Calculated properties

1. silicon-I, tin-nitrogen pair (Sn(Si)–N(i)), charge -1, Cs symmetry, local vibrational mode: the 2nd highest of 3: r2SCAN share of the mode's kinetic energy (on the defect's N) 0.75, share of the mode's kinetic energy (on a Si 1.75 Å from the defect's N) 0.18, share of the mode's kinetic energy (on a Si 1.76 Å from the defect's N) 0.06, angle of the motion from a ⟨100⟩ direction (for the defect's N) 18 degrees
2. zincblende gallium(III) arsenide (#216), arsenic-carbon pair (As(Ga)–C(As)), charge -1, C3v symmetry, local vibrational mode: the 2nd highest of 2: r2SCAN (remark: the cell may be too small) share of the mode's kinetic energy (on the defect's C) 0.95, angle of the motion from a ⟨111⟩ direction (for the defect's C) 0 degrees
3. α-quartz SiO2 (P3221), C on Si's site next to interstitial Li, charge +1, C2 symmetry, local vibrational mode: the 3rd highest of 3, in a phonon gap: r2SCAN share of the mode's kinetic energy (on the defect's C) 0.60, share of the mode's kinetic energy (on an O 1.36 Å from the defect's C, the higher in share of 2 such) 0.09, share of the mode's kinetic energy (on an O 1.43 Å from the defect's C) 0.07, share of the mode's kinetic energy (on an O 1.36 Å from the defect's C, the lower in share of 2 such) 0.04, angle of the motion from the c axis (for the defect's C) 53 degrees
4. monoclinic gallium(III) oxide, nitrogen-vacancy pair (N(O)–Vac(Ga)), charge +4, at a 4-fold site of Ga and a 4-fold site of O, C1 but nearly Cs symmetry, local vibrational mode: the 2nd highest of 3: r2SCAN share of the mode's kinetic energy (on the defect's N) 0.74, share of the mode's kinetic energy (on an O 1.26 Å from the defect's N, the higher in share of 2 such) 0.12, share of the mode's kinetic energy (on an O 1.26 Å from the defect's N, the lower in share of 2 such) 0.12
5. diamond-cubic germanium (#227), vacancy-hydrogen pair (Vac(Ge)–H(i)), at the measured lattice, charge -3, C3v symmetry, local vibrational mode: the highest of 2, mainly a stretch of Ge-H: r2SCAN (remark: the cell may be too small) share of the mode's kinetic energy (on the defect's H) 0.99, angle of the motion from a ⟨111⟩ direction (for the defect's H) 0 degrees
6. hexagonal gallium(III) nitride, boron-hydrogen pair (B(Ga)–H(i)), charge +1, Cs symmetry, local vibrational mode: the 3rd highest of 13: r2SCAN share of the mode's kinetic energy (on the defect's B) 0.61, share of the mode's kinetic energy (on an N 1.52 Å from the defect's B, the highest in share of 3 such) 0.11, share of the mode's kinetic energy (on the defect's H) 0.10, share of the mode's kinetic energy (on an N 1.52 Å from the defect's B, the 2nd highest in share of 3 such) 0.07, share of the mode's kinetic energy (on an N 1.52 Å from the defect's B, the 3rd highest in share of 3 such) 0.05, angle of the motion from the c axis (for the defect's B) 20 degrees
7. wurtzite aluminum nitride, hydrogen-hydrogen pair (H(i)–H(i)), charge 0, C3v symmetry, local vibrational mode: the highest of 3, mainly a stretch of H-H: r2SCAN share of the mode's kinetic energy (on one of the defect's two H) 0.51, share of the mode's kinetic energy (on the other of the defect's two H) 0.49, angle of the motion from the c axis (for one of the defect's two H) 0 degrees
8. alpha-aluminum oxide, carbon dopant on an aluminum site (C(Al)), charge -1, C3 symmetry, local vibrational mode: the only one found about its light atoms: r2SCAN (remark: further local modes may be missing) share of the mode's kinetic energy (on the defect's C) 0.74, share of the mode's kinetic energy (on an O 1.50 Å from the defect's C, the highest in share of 3 such) 0.07, share of the mode's kinetic energy (on an O 1.50 Å from the defect's C, the 2nd highest in share of 3 such) 0.07, share of the mode's kinetic energy (on an O 1.50 Å from the defect's C, the 3rd highest in share of 3 such) 0.07, angle of the motion from the c axis (for the defect's C) 1 degrees
9. monoclinic zirconium dioxide, carbon-silicon pair (C(O)–Si(Zr)), charge +4, at a 3-fold site of O, C1 symmetry, local vibrational mode: the 2nd highest of 3, mainly a stretch of O-C: r2SCAN share of the mode's kinetic energy (on the defect's C) 0.67, share of the mode's kinetic energy (on an O 1.30 Å from the defect's C) 0.31
10. c-indium(III) oxide, zirconium-oxygen pair (Zr(In)–O(i)), charge +1, C1 symmetry, local vibrational mode: the 2nd highest of 2, an asymmetric Zr-O-In stretch: r2SCAN (remark: may lie within the host's longitudinal optical band) share of the mode's kinetic energy (on the defect's O) 0.47, share of the mode's kinetic energy (on a nearby O) 0.14, share of the mode's kinetic energy (on an O 1.47 Å from the defect's O) 0.08, share of the mode's kinetic energy (on a Zr 2.09 Å from the defect's O) 0.03, angle of the motion from a ⟨111⟩ direction (for the defect's O) 18 degrees
11. 2H-molybdenum disulphide, carbon dopant on a sulfur site (C(S)), 2H polytype, at the measured lattice, charge 0, C3v symmetry, local vibrational mode: the 2nd highest of 2: r2SCAN share of the mode's kinetic energy (on the defect's C) 0.84, share of the mode's kinetic energy (on a Mo 2.02 Å from the defect's C, the higher in share of 2 such) 0.05, share of the mode's kinetic energy (on a Mo 2.02 Å from the defect's C, the lower in share of 2 such) 0.04, share of the mode's kinetic energy (on a Mo 2.01 Å from the defect's C) 0.04, angle of the motion from the c axis (for the defect's C) 7 degrees
12. beta-silicon nitride (#176), boron-vacancy pair (B(Si)–Vac(N)), charge 0, Cs symmetry, local vibrational mode: the only one, mainly a stretch of N-B: r2SCAN (remark: may lie within the host's longitudinal optical band) share of the mode's kinetic energy (on the defect's B) 0.50, share of the mode's kinetic energy (on an N 1.47 Å from the defect's B) 0.27, share of the mode's kinetic energy (on an N 1.50 Å from the defect's B, the higher in share of 2 such) 0.03, share of the mode's kinetic energy (on an N 1.50 Å from the defect's B, the lower in share of 2 such) 0.02, angle of the motion from the c axis (for the defect's B) 88 degrees
13. 4H-silicon carbide, carbon-hydrogen pair (C(Si)–H(i)), 4H polytype, charge -1, Cs symmetry, local vibrational mode: the highest of 3, mainly a stretch of C-H: r2SCAN share of the mode's kinetic energy (on the defect's H) 0.93, share of the mode's kinetic energy (on the defect's C) 0.07, angle of the motion from the c axis (for the defect's H) 71 degrees
14. monoclinic hafnia (#14), barium-hydrogen pair (Ba(Hf)–H(i)), charge -3, C1 symmetry, local vibrational mode: the 2nd highest of 3: r2SCAN (remark: may depend on the cell's size and k-points) share of the mode's kinetic energy (on the defect's H) 0.96
15. HfZrO4 (Pc), interstitial H next to interstitial O, polar orthorhombic phase, Hf and Zr in alternate (001) planes, charge +1, at a 3-fold site of O, C1 symmetry, local vibrational mode: the highest of 4, mainly a stretch of O-H: r2SCAN share of the mode's kinetic energy (on the defect's H) 0.94, share of the mode's kinetic energy (on an O 0.97 Å from the defect's H) 0.06
16. zircon-type hafnium orthosilicate, yttrium-hydrogen pair (Y(Hf)–H(i)), charge 0, C1 symmetry, local vibrational mode: the 3rd highest of 4, in a phonon gap: r2SCAN share of the mode's kinetic energy (on an O 0.99 Å from the defect's H) 0.45, share of the mode's kinetic energy (on the defect's H) 0.22, share of the mode's kinetic energy (on a nearby Si) 0.18, angle of the motion from the c axis (for the defect's H) 46 degrees